Calculated properties

FeB-type YPt, (101) facet by r2SCAN → WF 2.69 eV
hexagonal BaPd2Au3 (P6/mmm), (20-21) facet by r2SCAN → WF 3.76 eV
V2GeC (P63/mmc), (10-12) surface by r2SCAN → WF 3.78 eV
Sb2AsSe (R-3m), (10-11) surface by r2SCAN+rVV10 → WF 4.48 eV
Au6Hg5 (P63/mcm), (11-20) surface by r2SCAN → WF 4.68 eV
1T-SiTe2 (P-3m1), (0001) surface by r2SCAN+D4 → WF 5.04 eV
Sr4Nb3O10 (I4/mmm), (001) surface by r2SCAN → WF 2.08 eV
ThTaGe2 (Pnma), (101) surface by r2SCAN+rVV10 → WF 3.52 eV
rhombohedral Na6CuGe2 (R-3m), (10-10) facet by r2SCAN → WF 2.43 eV
Sn5Te7 (C2/m), (101) surface by r2SCAN+rVV10 → WF 5.01 eV
Hf5Sn3 (P63/mcm), (10-11) surface by r2SCAN → WF 3.75 eV
tetragonal Hf4N5 (I4/m), (130) facet by LDA → WF 3.19 eV
orthorhombic TiV3C (Pnma), (103) facet by r2SCAN → WF 3.84 eV
Sr2PdAl2 (C2/c), (310) surface by r2SCAN → WF 3.12 eV
Pd3Cu (I4/mmm), (112) surface by r2SCAN → WF 5.11 eV
tetragonal TiCu3 (P4/nmm), (110) facet by r2SCAN → WF 4.34 eV
orthorhombic Cr3C2 (Cmcm), (130) facet by r2SCAN+rVV10 → WF 4.71 eV
tetragonal TiVCu (P4/nmm), (110) facet by r2SCAN → WF 4.25 eV
cubic CaIn5O8 (F-43m), (100) facet by r2SCAN → WF 3.82 eV
tetragonal CaZr2Ir2 (I4/mmm), (001) facet by r2SCAN → WF 2.99 eV
orthorhombic Sc3RuC4 (Immm), (101) facet by r2SCAN+rVV10 → WF 2.92 eV
orthorhombic NiPt5 (Cmmm), (151) facet by r2SCAN → WF 5.33 eV
monoclinic Sc6Te2Se (C2/m), (100) facet by r2SCAN → WF 3.69 eV
cubic Y12Co6Si (Im-3), (111) facet by r2SCAN → WF 3.42 eV
rhombohedral WMo7 (R-3m), (0001) facet by r2SCAN → WF 3.96 eV
tetragonal Dy4As3S (I4/mmm), (100) facet by r2SCAN → WF 3.30 eV
Nb2Si (I4/mcm), (112) surface by r2SCAN → WF 3.92 eV
AlTi3N2 (P63/mmc), (10-10) surface by r2SCAN → WF 3.65 eV
tetragonal Pd5TlAs (P4/mmm), (101) facet by r2SCAN → WF 4.40 eV
tetragonal Pd5PbP (P4/mmm), (112) facet by r2SCAN → WF 4.61 eV
hexagonal SrCu3Si2 (P6/mmm), (11-21) facet by r2SCAN → WF 2.71 eV
hexagonal RbCo2Al9 (P6/mmm), (10-10) facet, spin-restricted by r2SCAN → WF 3.24 eV